First-principles data

Q: What does r²SCAN+rVV10 give for the reaction [C2H5S]* + HfCp(NMe2)3 → NMe2* + [C2H5S]Hf(C5H5)(NMe2)2 (HfCp(NMe2)3 = (cyclopentadienyl)tris(dimethylamido)hafnium) at a full inhibitor layer of ethanethiol (bound by EtSH → C2H5S* + ½ H2; 6.3 per nm²) on bare Ru(0001) (1.57 nm² cell) (remark: not checked against measurements; a structure isn't fully relaxed; an inhibitor lifts off the surface, over an unknown barrier; from a constrained structure, not a true saddle)?
A: The transition-state energy (relative to the separated reactants) is 4.86 eV and the activation barrier (from the adsorbed state) is 5.59 eV.

Q: What does rev-vdW-DF2//r²SCAN+rVV10 give for the reaction O-H* + HfCpCl3 → O-Hf(C5H5)Cl2* + HCl (HfCpCl3 = trichloro(cyclopentadienyl)hafnium) at a full inhibitor layer of (dimethylamino)trimethylsilane (bound by SiMe3(NMe2) + H* → SiC3H9* + C2H7N; 2.5 per nm²), less one molecule per cell, on a-HfO2 (6.7 OH/nm²) (1.19 nm² supercell) (remark: not checked against measurements; one patch of a glass that a learned potential made)?
A: The transition-state energy (relative to the separated reactants) is 0.11 eV, the activation barrier (from the adsorbed state) is 1.07 eV, the shift of the transition-state energy by the inhibitor (inhibited less uninhibited surface, each at its best site) is 1.06 eV, the reaction energy (from the separated reactants to the adsorbed products) is -0.09 eV and the reaction energy (from the separated reactants to the separated products) is 0.02 eV.

Task: estimate the r²SCAN+rVV10 result for the reaction O-H* + Ru(tmm)(CO)3 → O-Ru(CO)3(tmm·H)* (Ru(tmm)(CO)3 = tricarbonyl(trimethylenemethane)ruthenium) at a full inhibitor layer of (dimethylamino)trimethylsilane (bound by SiMe3(NMe2) + H* → SiC3H9* + C2H7N; 0.7 per nm²) on methylated amorphous SiO2 (a model of SiOCH), with 2.8 Si-CH3 and 1.4 OH per nm² (1.45 nm² cell) (remark: not checked against measurements; one patch of a glass that a learned potential made; the slab may have a lower form).
Answer: transition-state energy (relative to the separated reactants) 1.28 eV, activation barrier (from the adsorbed state) 1.83 eV, shift of the transition-state energy by the inhibitor (inhibited less uninhibited surface, each at its best site) 0.83 eV and reaction energy (from the separated reactants to the adsorbed products) 0.30 eV

Q: What does rev-vdW-DF2//r²SCAN+rVV10 give for the reaction HfCp(NMe2)3 → C11H22HfN3* + H* (by C-H scission; HfCp(NMe2)3 = (cyclopentadienyl)tris(dimethylamido)hafnium) at a full inhibitor layer of HCOOH (bound by HCOOH → CHO2* + ½ H2; 6.7 per nm²) on clean (111) facet of Cu (1.48 nm² supercell) (remark: not checked against measurements; an unconfirmed saddle; the inhibitors move aside, over an unknown barrier)?
A: The transition-state energy (relative to the separated reactants) is -0.12 eV, the activation barrier (from the adsorbed state) is 0.72 eV and the shift of the transition-state energy by the inhibitor (inhibited less uninhibited surface, each at its best site) is 0.22 eV.

Q: What does r²SCAN+rVV10 give for the reaction Ru(EtCp)2 → Ru(EtCp)* + EtCp* (Ru(EtCp)2 = bis(ethylcyclopentadienyl)ruthenium) at a full inhibitor layer of butanal (bound by butanal → C4H7O* + ½ H2; 6.1 per nm²), less one molecule per cell, on clean (0001) facet of Co (1.47 nm² supercell) (remark: not checked against measurements; from a constrained structure, not a true saddle; the inhibitors move aside, over an unknown barrier; the reference layer relaxed to a lower form)?
A: The transition-state energy (relative to the separated reactants) is 7.18 eV, the activation barrier (from the adsorbed state) is 7.62 eV and the shift of the transition-state energy by the inhibitor (inhibited less uninhibited surface, each at its best site) is 7.80 eV.

Q: What does PBE0-D3(BJ) on r²SCAN+rVV10 geometries give for the reaction Si-C + NH3 → Si-NH2 + H-C of one molecule with one Si-C bond in amorphous SiBCN containing 8 atomic percent hydrogen (modeled as Si28B24N54C8H10) (attack at the Si of one SiN2C2 unit, 1.81 Å bond taken as typical, leaving C attached to 2 B and 2 Si at 81°, 104° and 132° to this bond) (remark: barely checked against measurements; the glass is a bond-switching model; other bonds change too; this glass's gap and easiest reactions may be those of defects; probably about 0.2 eV too low, to judge by coupled cluster on molecules; the attacked bond doesn't fully break)?
A: The transition-state energy (relative to the free gas and the empty glass) is 3.04 eV and the activation barrier (from the molecule's lowest state beside the bond) is 3.75 eV.

Task: estimate the r²SCAN+rVV10 result for the reaction [C6H3N3]H* + RuO4 → [C6H3N3]ORuO2(OH)* at a full inhibitor layer of benzotriazole (bound by benzotriazole + NH2* → C6H4N3* + NH3; 3.4 per nm²) on amorphous Si3N4 with surface densities of 4.3 NH2 and 4.3 NH per nm² (1.16 nm² supercell) (remark: not checked against measurements; its edge-sharing tetrahedra may be unusually reactive; one patch of a glass that a learned potential made; the slab has a lower form).
Answer: transition-state energy (relative to the separated reactants) 0.29 eV, activation barrier (from the adsorbed state) 1.03 eV and reaction energy (from the separated reactants to the adsorbed products) -1.55 eV

Task: estimate the ωB97M-V//r²SCAN+rVV10 result for the reaction [C6H6N]* + GaMe3 → Me* + [C6H6N]GaMe2 (GaMe3 = trimethylgallium) at a full inhibitor layer of aniline (bound by aniline + OH* → C6H6N* + H2O; 4.5 per nm²) on a-Al2O3 (7.2 OH/nm²) (1.11 nm² supercell) (remark: not checked against measurements; from a constrained structure, not a true saddle; one patch of a glass that a learned potential made; the slab has a lower form).
Answer: transition-state energy (relative to the separated reactants) 1.94 eV and activation barrier (from the adsorbed state) 2.40 eV

Q: What does rev-vdW-DF2//r²SCAN+rVV10 give for the reaction Mo(cht)(CO)3 → Mo(cht)(CO)2* + CO* (Mo(cht)(CO)3 = tricarbonyl(cycloheptatriene)molybdenum) at a full inhibitor layer of aniline (bound by aniline → C6H6N* + ½ H2; 2.6 per nm²), less one molecule per cell, on clean (110) facet of Mo (1.54 nm² supercell) (remark: not checked against measurements; a spectator ligand has slipped on or left its metal; an unconfirmed saddle)?
A: The transition-state energy (relative to the separated reactants) is -3.61 eV, the activation barrier (from the adsorbed state) is 1.10 eV and the shift of the transition-state energy by the inhibitor (inhibited less uninhibited surface, each at its best site) is 1.33 eV.

Task: estimate the r²SCAN+rVV10 result for the reaction Mo(PhEt)2 → C16H19Mo* + H* (by C-H scission; Mo(PhEt)2 = bis(ethylbenzene)molybdenum) on clean (111) facet of Pt (1.07 nm² supercell) (remark: this method missed its lab check on barriers; a structure isn't fully relaxed; crowded by its periodic images; its electronic state is in doubt).
Answer: transition-state energy (relative to the separated reactants) -2.64 eV

Task: estimate the optB88-vdW//r²SCAN+rVV10 result for the reaction [C4H9S]* + Ru(EtCp)2 → EtCp* + [C4H9S]Ru(EtCp)* (Ru(EtCp)2 = bis(ethylcyclopentadienyl)ruthenium) at a full inhibitor layer of butanethiol (bound by BuSH + OH* → C4H9S* + H2O; 3.0 per nm²), less one molecule per cell, on hydroxylated m-ZrO2(-111) with 4.5 bridging OH/nm² (1.33 nm² supercell) (remark: not checked against measurements; from a constrained structure, not a true saddle).
Answer: transition-state energy (relative to the separated reactants) 0.74 eV and activation barrier (from the adsorbed state) 2.08 eV

Task: estimate the r²SCAN+rVV10 result for the reaction Si-C + HF → Si-F + H-C of one molecule with one Si-C bond in amorphous hydrogenated silicon carbonitride (a-SiCN:H) containing 21 at.% hydrogen (Si46N32C26H28 model) (r(Si–C) = 2.03 Å, one bond selected for low ETS, attacked Si CN = 2 (N) + 2 (C), leaving C CN = 4 (Si), θ(Si–C–Si) = 112°/121°/131° to this bond) (remark: barely checked against measurements; the glass is a bond-switching model; this glass's gap and easiest reactions may be those of defects; probably about 0.2 eV too low, to judge by coupled cluster on molecules).
Answer: transition-state energy (relative to the free gas and the empty glass) 0.16 eV and activation barrier (from the molecule's lowest state beside the bond) 0.30 eV

Task: estimate the rev-vdW-DF2//r²SCAN+rVV10 result for the reaction MoO2Cl2 → MoO2Cl2* (between the inhibitors) at a full inhibitor layer of pyridine (bound by pyridine → C5H4N* + ½ H2; 4.7 per nm²) on clean (110) facet of W (1.48 nm² supercell) (remark: not checked against measurements; the inhibitors move aside, over an unknown barrier; the top may be a constrained point on the way into the layer).
Answer: transition-state energy (relative to the separated reactants) -0.26 eV

Task: estimate the rev-vdW-DF2//r²SCAN+rVV10 result for the reaction O-H* + MoCl5 → O-MoCl4* + HCl on a-Ta2O5 (4.7 OH/nm²) (1.27 nm² supercell) (remark: r2SCAN+rVV10 missed its lab check on barriers; a higher saddle may lie on the way; one patch of a glass that a learned potential made; other bonds change too; the slab has a lower form).
Answer: transition-state energy (relative to the separated reactants) -1.94 eV

Q: What does rev-vdW-DF2//r²SCAN+rVV10 give for the reaction Hf(NMe2)4 → HfC8H24N4(H2)* (in which the surface's O-H bond parts, with what it took from the surface in brackets; Hf(NMe2)4 = tetrakis(dimethylamido)hafnium) at a full inhibitor layer of (dimethylamino)trimethylsilane (bound by SiMe3(NMe2) + H* → SiC3H9* + C2H7N; 2.7 per nm²) on amorphous WO3 with 4.1 OH per nm² (a model of tungsten's native oxide) (1.46 nm² cell) (remark: not checked against measurements; a higher saddle may lie on the way; from a constrained structure, not a true saddle; one patch of a glass that a learned potential made)?
A: The transition-state energy (relative to the separated reactants) is 2.61 eV and the activation barrier (from the adsorbed state) is 3.18 eV.

Q: What does rev-vdW-DF2//r²SCAN+rVV10 give for the reaction SiMe2(NMe2)2 → SiMe2(NMe2)* + NMe2* (dissociative adsorption) on TiN(100) surface without adsorbates (1.16 nm² surface cell) (remark: r2SCAN+rVV10 missed its lab check on barriers; crowded by its periodic images)?
A: The transition-state energy (relative to the separated reactants) is -0.72 eV and the reverse barrier is 0.18 eV.

Q: What does RPBE//r²SCAN+rVV10 give for the reaction SiH2(g) + NH2* → NH(SiH3)* (insertion in a surface bond) at a surface Ga atom on GaN(0001) with H background coverage around the reaction site (H-covered to 0.75 monolayer, next to an H-covered Ga, 1.05 nm² periodic surface cell) (remark: not checked against measurements; a higher saddle may lie on the way; a structure isn't fully relaxed; the surface rearranged as it relaxed)?
A: The transition-state energy (relative to the separated reactants) is -0.07 eV.

Q: What does r²SCAN+rVV10 give for the reaction Si-CH3 + H2O → Si-OH + CH4 of one molecule with one Si-CH3 bond in hydrogenated amorphous silicon carbide (a-SiC:H, 42 at.% H, Si40C44H60 cell) (min. found across such bonds) (remark: barely checked against measurements; the glass is a bond-switching model; probably about 0.2 eV too low, to judge by coupled cluster on molecules)?
A: The transition-state energy (relative to the free gas and the empty glass) is 1.56 eV.

Q: What does rev-vdW-DF2 on r²SCAN+rVV10 geometries give for the reaction Sc-O + H2O → Sc-OH + H-O of one molecule with one Sc-O bond in amorphous-phase Sc2O3 (attack on the Sc of an ScO6 unit at one 2.02 Å bond chosen for a low saddle point, leaving O shared by 3 Sc at 98° and 123° to that bond) (remark: barely checked against measurements; a learned potential made the glass; other bonds change too; probably about 0.2 eV too low, to judge by coupled cluster on molecules; the search is unsure in glasses with a metal; the attacked bond doesn't fully break)?
A: The transition-state energy (relative to the free gas and the empty glass) is 0.10 eV and the activation barrier (from the molecule's lowest state beside the bond) is 0.05 eV.

Q: What does RPBE//r²SCAN+rVV10 give for the reaction GaCH3(g) + NH2* → NH(GaH(CH3))* (insertion in a surface bond) at a surface Al atom on AlN(0001) with H background coverage around the reaction site (H-covered to 0.75 monolayer, next to an H-covered Al, 1.00 nm² periodic surface cell) (remark: not checked against measurements; a higher saddle may lie on the way; the surface rearranged as it relaxed)?
A: The transition-state energy (relative to the separated reactants) is 0.71 eV and the reverse barrier is 2.03 eV.

Task: estimate the r²SCAN on r²SCAN+rVV10 geometries result for the reaction Si-N + HF → Si-F + H-N of one molecule with one Si-N bond in hydrogenated amorphous silicon carbonitride (SiCN:H) with 39% H (modelled as Si36N22C28H54) (at one 1.76 Å bond picked for a low transition state, with the attacked Si bonded to 1 H, 1 N and 2 C, and the leaving N to 3 Si at angles of 106° and 117° to the bond) (remark: barely checked against measurements; the glass is a bond-switching model; probably about 0.2 eV too low, to judge by coupled cluster on molecules; the highest of 2 saddles).
Answer: transition-state energy (relative to the free gas and the empty glass) -0.05 eV and activation barrier (from the molecule's lowest state beside the bond) 0.31 eV

Q: What does r²SCAN on r²SCAN+rVV10 geometries give for the reaction Si-C + H2 → Si-H + H-C of one molecule with one Si-C bond in amorphous SiOCN with 11% H (modelled as Si40O40N18C10H14) (mean over 3 typical bonds) (remark: barely checked against measurements; the glass is a bond-switching model; probably about 0.2 eV too low, to judge by coupled cluster on molecules)?
A: The transition-state energy (relative to the free gas and the empty glass) is 3.14 eV and the activation barrier (from the molecule's lowest state beside the bond) is 2.54 eV.

Q: What does rev-vdW-DF2 on r²SCAN+rVV10 geometries give for the reaction Si-O + HCl → Si-Cl + H-O of one molecule with one Si-O bond in fluorinated silica glass (SiOF) at 7 at.% F (simulated as Si36F8O68) (at one 1.59 Å bond picked as typical, with the attacked Si bonded to 1 F and 3 O, and the leaving O to 2 Si at an angle of 153° to the bond) (remark: barely checked against measurements; the glass is a bond-switching model; probably about 0.2 eV too low, to judge by coupled cluster on molecules; the attacked bond doesn't fully break)?
A: The transition-state energy (relative to the free gas and the empty glass) is 1.56 eV and the activation barrier (from the molecule's lowest state beside the bond) is 1.80 eV.

Q: What does rev-vdW-DF2 on r²SCAN+rVV10 geometries give for the reaction Si-O + HF → Si-F + H-O of one molecule with one Si-O bond in amorphous-phase Si2N2O (one representative site, d(Si–O) = 1.64 Å, ∠Si–O–Si = 114°, attacked Si bound to 1 O + 3 N, leaving O to 2 Si) (remark: barely checked against measurements; a learned potential made the glass; probably about 0.2 eV too low, to judge by coupled cluster on molecules; the attacked bond doesn't fully break)?
A: The transition-state energy (relative to the free gas and the empty glass) is 1.77 eV and the activation barrier (from the molecule's lowest state beside the bond) is 1.76 eV.